Calculated properties

We ran r2SCAN+rVV10 on the reaction [CHO2]* + Ru(EtCp)2 → EtCp* + [CHO2]Ru(EtCp)* (Ru(EtCp)2 = bis(ethylcyclopentadienyl)ruthenium) at a full inhibitor layer of HCOOH (bound by HCOOH → CHO2* + ½ H2; 5.6 per nm²) on bare TiN(100) (1.78 nm² cell) (remark: not checked against measurements; from a constrained structure, not a true saddle) and found that its transition-state energy (relative to the separated reactants) is 3.10 eV and its activation barrier (from the adsorbed state) is 3.95 eV. We ran optB88-vdW//r2SCAN+rVV10 on the reaction Hf(NMe2)4 → C8H23HfN4* + H* (by C-H scission; Hf(NMe2)4 = tetrakis(dimethylamido)hafnium) at a full inhibitor layer of thiophene (bound by thiophene → C4H4S*; 2.7 per nm²), less one molecule per cell, on W(110) (clean surface) (1.48 nm² cell) (remark: not checked against measurements) and found that its transition-state energy (relative to the separated reactants) is -0.44 eV, its activation barrier (from the adsorbed state) is 0.73 eV, its shift of the transition-state energy by the inhibitor (inhibited less uninhibited surface, each at its best site) is 2.48 eV and its reaction energy (from the separated reactants to the adsorbed products) is -1.38 eV. We ran optB88-vdW//r2SCAN+rVV10 on the reaction Hf(NMe2)4 → C8H23HfN4* + H* (by C-H scission; Hf(NMe2)4 = tetrakis(dimethylamido)hafnium) at a full inhibitor layer of pyridine (bound by pyridine → pyridine*; 2.5 per nm²), less one molecule per cell, on Ru(0001) (clean surface) (1.57 nm² cell) (remark: not checked against measurements; other bonds change too; the inhibitors move aside, over an unknown barrier) and found that its transition-state energy (relative to the separated reactants) is -0.93 eV, its activation barrier (from the adsorbed state) is 0.34 eV, its shift of the transition-state energy by the inhibitor (inhibited less uninhibited surface, each at its best site) is 1.80 eV and its reaction energy (from the separated reactants to the adsorbed products) is -1.39 eV. When the reaction Si-CH3 + H2S → Si-SH + CH4 of one molecule with one Si-CH3 bond in organosilicate glass (SiCOH) with CH3/Si = 2/3 (Si27C18O45H54 model) (at one 1.83 Å bond picked for a low transition state, with the attacked Si bonded to 3 O and 1 C, and the leaving C to 3 H and 1 Si at angles of 111°, 111° and 111° to the bond) is calculated with rev-vdW-DF2 on r2SCAN+rVV10 geometries (remark: barely checked against measurements; the glass is a bond-switching model; probably about 0.2 eV too low, to judge by coupled cluster on molecules), the transition-state energy (relative to the free gas and the empty glass) is 1.97 eV and the activation barrier (from the molecule's lowest state beside the bond) is 2.08 eV. When the reaction O-H* + RuCp2 → O-Ru(C5H5)* + CpH (RuCp2 = bis(cyclopentadienyl)ruthenium) at a full inhibitor layer of bis(dimethylamino)dimethylsilane (bound by SiMe2(NMe2)2 + H* → SiC4H12N* + C2H7N; 2.1 per nm²) on a-SiO2 with a surface OH coverage of 4.1 per nm² (1.45 nm² cell) is calculated with ωB97M-V//r2SCAN+rVV10 (remark: not checked against measurements; an unconfirmed saddle; one patch of a glass that a learned potential made; the slab has a lower form), the transition-state energy (relative to the separated reactants) is 1.78 eV, the activation barrier (from the adsorbed state) is 2.60 eV and the shift of the transition-state energy by the inhibitor (inhibited less uninhibited surface, each at its best site) is 0.98 eV. We ran rev-vdW-DF2//r2SCAN+rVV10 on the reaction RuO4 → RuO4* (in which the surface's Si-N bond parts) at a full inhibitor layer of 1,2,4-triazole (bound by triazole + NH2* → C2H2N3* + NH3; 3.4 per nm²) on amorphous Si3N4 film surface with NH2 and NH site densities of 4.3 and 4.3 nm⁻², respectively (1.16 nm² cell) (remark: not checked against measurements; a structure isn't fully relaxed; from a constrained structure, not a true saddle; its edge-sharing tetrahedra may be unusually reactive; one patch of a glass that a learned potential made; the slab has a lower form) and found that its transition-state energy (relative to the separated reactants) is 2.85 eV, its activation barrier (from the adsorbed state) is 3.33 eV and its shift of the transition-state energy by the inhibitor (inhibited less uninhibited surface, each at its best site) is 2.52 eV. When the reaction [C5H7O2]* + MoO2Cl2 → Cl* + [C5H7O2]MoO2Cl* at a full inhibitor layer of acetylacetone (enol) (bound by Hacac + OH* → C5H7O2* + H2O; 3.0 per nm²), less one molecule per cell, on hydroxylated (-111) surface of monoclinic ZrO2, with 4.5 bridging OH groups per nm² (1.33 nm² cell) is calculated with rev-vdW-DF2//r2SCAN+rVV10 (remark: not checked against measurements; the reference layer relaxed to a lower form), the transition-state energy (relative to the separated reactants) is 0.02 eV, the activation barrier (from the adsorbed state) is 1.10 eV and the reaction energy (from the separated reactants to the adsorbed products) is -0.33 eV. We ran rev-vdW-DF2//r2SCAN+rVV10 on the reaction RuO4 → RuO3* + O* at a full inhibitor layer of benzotriazole (bound by benzotriazole → C6H4N3* + ½ H2; 4.7 per nm²), less one molecule per cell, on bare Cu(111) (1.48 nm² cell) (remark: not checked against measurements; from a constrained structure, not a true saddle; its electronic state is in doubt; the inhibitors move aside, over an unknown barrier; the top may be a constrained point on the way into the layer) and found that its transition-state energy (relative to the separated reactants) is -0.24 eV and its shift of the transition-state energy by the inhibitor (inhibited less uninhibited surface, each at its best site) is 1.55 eV. We ran rev-vdW-DF2//r2SCAN+rVV10 on the etch step (*Si)GeCl3 + H(g) → *Si• + GeHCl3(g) (H• breaking the last Ge-Si back bond, from the Ge side) on (111) surface of silicon with one H atop every top-layer Si atom (1.15 nm² cell) (remark: r2SCAN+rVV10 missed its lab check on barriers; semilocal DFT tends to lower or remove radicals' barriers; the saddle covers only a later part of the step) and found that its transition-state energy (relative to the separated reactants) is -0.46 eV. We ran optB88-vdW//r2SCAN+rVV10 on the reaction O-H* + Hf(MeCp)2Me2 → O-Hf(MeCp)Me2* + MeCpH (Hf(MeCp)2Me2 = dimethylbis(methylcyclopentadienyl)hafnium) at a full inhibitor layer of bis(dimethylamino)dimethylsilane (bound by SiMe2(NMe2)2 + H* → SiC4H12N* + C2H7N; 1.7 per nm²) on a-HfO2 with a surface OH coverage of 6.7 per nm² (1.19 nm² cell) (remark: not checked against measurements; a higher saddle may lie on the way; a surface atom is drawn up, over an unknown barrier; an unconfirmed saddle; one patch of a glass that a learned potential made) and found that its transition-state energy (relative to the separated reactants) is 2.10 eV and its shift of the transition-state energy by the inhibitor (inhibited less uninhibited surface, each at its best site) is 2.31 eV. When the reaction Si-CH3 + HF → Si-F + CH4 of one molecule with one Si-CH3 bond in Si30C10O55H30 supercell representing OSG (SiCOH) with 1 terminal methyl per 3 Si (at one 1.83 Å bond picked for a low product, with the attacked Si bonded to 3 O and 1 C, and the leaving C to 3 H and 1 Si at angles of 110°, 111° and 112° to the bond) is calculated with rev-vdW-DF2 on r2SCAN+rVV10 geometries (remark: barely checked against measurements; the glass is a bond-switching model; probably about 0.2 eV too low, to judge by coupled cluster on molecules), the transition-state energy (relative to the free gas and the empty glass) is 1.30 eV and the activation barrier (from the molecule's lowest state beside the bond) is 1.32 eV. We ran PBE0-D3(BJ) on r2SCAN+rVV10 geometries on the reaction Ge-O + H2 → Ge-H + H-O of one molecule with one Ge-O bond in amorphous GeO2 (at one 1.75 Å bond picked as typical, with the attacked Ge bonded to 4 O, and the leaving O to 2 Ge at an angle of 132° to the bond) (remark: barely checked against measurements; a learned potential made the glass; probably about 0.2 eV too low, to judge by coupled cluster on molecules; reducing the cations instead may be far more favourable) and found that its transition-state energy (relative to the free gas and the empty glass) is 2.03 eV and its activation barrier (from the molecule's lowest state beside the bond) is 2.13 eV. When the reaction O-H* + MoF6 → O-MoF5* + HF on a-Ta2O5 with a surface OH coverage of 4.7 per nm² (1.27 nm² cell) is calculated with optB88-vdW//r2SCAN+rVV10 (remark: r2SCAN+rVV10 missed its lab check on barriers; a lower path may exist; a proton moves first, over the path's highest saddle; one patch of a glass that a learned potential made; other bonds change too; the slab has a lower form), the transition-state energy (relative to the separated reactants, after a proton's move) is -1.42 eV. When the reaction C6H17N2Si* + H2O → SiMe2(NMe2)2 + OH* at a full inhibitor layer of bis(dimethylamino)dimethylsilane (bound by SiMe2(NMe2)2 → SiC6H17N2* + ½ H2; 2.0 per nm²) on Mo(110) (clean surface) (1.54 nm² cell) is calculated with RPBE//r2SCAN+rVV10 (remark: r2SCAN+rVV10 missed its lab check on layers' densities and losses), the transition-state energy (relative to the separated reactants) is 0.84 eV. When the reaction Al-O + H2O → Al-OH + H-O of one molecule with one Al-O bond in Zr2Al2O7 in the amorphous state (at one 1.81 Å bond picked as typical, with the attacked Al bonded to 5 O, and the leaving O to 1 Al and 2 Zr at angles of 112° and 133° to the bond) is calculated with PBE0-D3(BJ) on r2SCAN+rVV10 geometries (remark: barely checked against measurements; a learned potential made the glass; other bonds change too; probably about 0.2 eV too low, to judge by coupled cluster on molecules; the search is unsure in glasses with a metal; the attacked bond doesn't fully break; a higher saddle may lie on the way), the transition-state energy (relative to the free gas and the empty glass) is 1.19 eV. When the reaction Si-H + HF → Si-F + H2 of one molecule with one Si-H bond in amorphous SiCN:H dielectric whose H atomic fraction is 21% (represented by Si46N32C26H28) (mean over 3 typical bonds) is calculated with r2SCAN on r2SCAN+rVV10 geometries (remark: barely checked against measurements; the glass is a bond-switching model; this glass's gap and easiest reactions may be those of defects; probably about 0.2 eV too low, to judge by coupled cluster on molecules), the transition-state energy (relative to the free gas and the empty glass) is 1.20 eV and the activation barrier (from the molecule's lowest state beside the bond) is 1.75 eV.